Computed values

| formula | case | method | remark | result |
|---|---|---|---|---|
| bare W(110) | ordered monolayer of the thiol C7H8S (R-SH → RS* + ½ H2, R = benzyl), 3.54 molecules per nm², 1 per cell | r2SCAN+rVV10 on rev-vdW-DF2 geometries | this kind of calculation missed its lab check; such changes were mostly too negative | work function shift ΔΦ on coating -1.77 eV |
| (100) face of bare copper | ordered monolayer of the alkyne C10H18 (R-C≡CH → RCC* + ½ H2, R = octyl), 3.94 molecules/nm², 1 per cell | optB88-vdW on rev-vdW-DF2 geometries | this kind of calculation missed its lab check; such changes were mostly too negative; noisy by about 0.05 eV | work function shift ΔΦ on coating -1.52 eV |
| bare α-Al2O3(0001) | ordered monolayer of the sulfonic acid C6H6O3S (R-SO3H → RSO3* + H*, R = phenyl, H* on a surface anion), 5.11 molecules per nm², 2 per cell | rev-vdW-DF2 | this kind of calculation missed its lab check; such changes were mostly too negative; includes a rearrangement of the surface | surface-dipole contribution to the work function change on coating (vacuum-level step, no band bending) -2.91 eV |
| (110) face of bare molybdenum | ordered monolayer of the phosphonic acid C2H7O3P (R-PO(OH)2 → RPO3H* + ½ H2, R = ethyl), 4.77 molecules/nm², 1 per cell | optB88-vdW on rev-vdW-DF2 geometries | this kind of calculation missed its lab check; such changes were mostly too negative; noisy by about 0.05 eV | work function shift ΔΦ on coating -2.73 eV |
| bare monoclinic HfO2(001) | ordered monolayer of the sulfonic acid C4H10O3S (R-SO3H → RSO3* + H*, R = butyl, H* on a surface anion), 2.53 molecules per nm², 2 per cell | rev-vdW-DF2 | this kind of calculation missed its lab check; such changes were mostly too negative; includes a rearrangement of the surface | surface-dipole contribution to the work function change on coating (vacuum-level step, no band bending) -1.44 eV |
| bare rutile TiO2(110) | ordered monolayer of the thiol C18H38S (R-SH → RS* + H*, R = octadecyl, H* on a surface anion), 3.49 molecules/nm², 2 per cell | rev-vdW-DF2 | this kind of calculation missed its lab check; sensitive to the slab's thickness; such changes were mostly too negative; protons moved, so the layer isn't quite the equation's product | surface-dipole contribution to the work function change on coating (vacuum-level step, no band bending) -1.15 eV |